Calculated properties

Within rev-vdW-DF2, a bilayer of BiTeI (Te-Bi-I from the bottom) on BiTeI (I-Bi-Te from the bottom) midway between AcB CaB and AcB AbC stacking (atomic planes listed from the bottom, A/B/C for anions and a/b/c for cations) (remark: not checked against measurements; sensitive to the choice of valence shells) is found to have an energy relative to AcB CaB stacking of 30.31 meV per unit cell and a vdW gap d_vdW (atomic plane to atomic plane) of 3.226 angstrom.